First-principles data

Formula, Symmetry, Method, Enthalpy of formation [eV/atom], lab value
PaO2Br, Cmcm, DFT (r2SCAN), -3.3, -
tetragonal CdZn3Mn4S8, P-4, DFT (r2SCAN), -1.0, -
rhombohedral Hf2C, R-3m, r²SCAN+D4, -0.7, -
monoclinic K2SiS4, C2/c, DFT (r2SCAN), -1.1, -
tetragonal Co8Sn, I4/mmm, DFT (r2SCAN), 0.1, -
K2CdTiSe4, I-42m, r²SCANh, -1.3, -
cooperite (platinum(II) sulfide), -, hybrid DFT (HSE06), -0.6, formation enthalpy = -81.6 kJ/mol (cooperite)
orthorhombic Cs2BaIr, Cmcm, optB86b-vdW, 0.3, -
KBaYWO6, P4/nmm, DFT (r2SCAN), -3.0, -
tetragonal Ti3Nb2Fe4CuAs5, I-4m2, DFT (r2SCAN), -0.5, -
CuAu-ordered copper aluminum disulfide, -, DFT (r2SCAN), -1.0, -
tetragonal NbVO5, P4/n, r²SCAN+U, -2.7, -
BaSrSn2Ge2Sb2As2, P42, hybrid DFT (HSE06), -0.5, -
tetragonal Tb2MnVO8, I-4m2, r²SCAN+rVV10, -3.0, -
trigonal ScHfNb2N4, P-3m1, DFT (r2SCAN), -1.7, -
tetragonal Mg2HfIr2Cu, P4/mmm, DFT (r2SCAN), -0.6, -
orthorhombic GaAl2P3, Amm2, DFT (r2SCAN), -0.6, -
monoclinic Y3Ge7, C2/m, DFT (r2SCAN), -0.6, -
hexagonal LiGaGe6, P61, r²SCAN+rVV10, -0.1, -
Cu2Pd3O8, C2/m, r²SCAN+U, -0.5, -
cubic ordered Sr0.25Ca0.75Te, Pm-3m, DFT (r2SCAN), -1.9, -
orthorhombic ordered AlAs0.2P0.8, Cmc21, r²SCAN+rVV10, -0.7, -
ZnSi5As2, P-4m2, hybrid DFT (HSE06), -0.1, -
hexagonal Ta5As4Se, P-6m2, DFT (r2SCAN), -0.6, -